Calculated properties

When rhombohedral NaLiNb2O6 (R3m) is calculated with PBEsol, the conduction-band effective mass is 0.75 m_e.
When monoclinic Hf4ZnSn (C2/m) is calculated with PET-OMat-S (machine-learned potential), the atomic volume is 21.0 Å³ per atom.
When the (010) monoclinic InGaAlP3 surface (Cm) (8.0 Å thick) is calculated with PBE, the calculated energy gap is 1.44 eV.
We ran PBE on the point defect B_C in tetragonal Si2CGe (P-4m2) (doped with 25% boron) and found that its density of states within about 0.4 eV of the Fermi energy is 0.220 states/eV per atom.
When the point defect As_Se in tetragonal Th2N2Se (I4/mmm) (1-in-5 replacement) is calculated with SevenNet-0 (machine-learned potential), the ΔE_sub is 1.95 eV.
We ran PET-OMat-S+D3(BJ) (machine-learned potential) on hexagonal ordered GaSe0.5S0.5 (P6_3mc) and found that its atomic volume is 23.0 Å³ per atom.
When cubic MoRu (Pm-3m) is calculated with PBE, the total magnetic moment per atom is 0.31 μ_B/atom.
We ran PBE on the neutral point defect Vac_Nb in trigonal TaNbC (P3m1) (27 atoms per supercell) and found that its density of states within about 0.4 eV of the Fermi energy is 0.432 states/eV per atom.
When monoclinic PtNi4 (C2/m) is calculated with MACE-MPA-0 (machine-learned potential), the shear modulus (VRH average) is 88.17 GPa and the Hill-averaged Young's modulus is 232.9 GPa.
We ran PET-MAD-S 1.6 (machine-learned potential) on monoclinic Ta3NbAs4P4 (Cm) and found that its atomic volume is 17.0 Å³ per atom.
We ran PBE on the (110) Ir surface (6.8 Å thick) and found that its average nearest-neighbor distance is 2.614 Å, its slab thickness d between the centres of the outermost atoms is 5.198 Å and its minimum distance between any two atoms is 2.599 Å.
We ran PBE on Ge3CSi4O16 (C2) and found that its E_form is -2.07 eV/atom.